First-principles data

Q: What does RPBE give for a (101̄0) slab of hexagonal HfMn₂ (#194)?
A: The DFT (RPBE) adsorption energy for N* is -2.17 eV.

Task: estimate the RPBE result for a (210) slab of orthorhombic ScPdP (#62).
Answer: DFT (RPBE) adsorption energy for N* 0.17 eV